Task: estimate the HSE06 result for the neutral V_{Sn} defect (site 1 of 3) in Rh6BSn4 (P63/mmc) (44-atom supercell).
Answer: electronic DOS in a window of about ±0.4 eV centered on the Fermi energy 0.277 states/eV per atom

Task: estimate the HSE06 result for Ti2CdC (P63/mmc).
Answer: electronic DOS in a window of about ±0.4 eV centered on the Fermi energy 0.416 states/eV per atom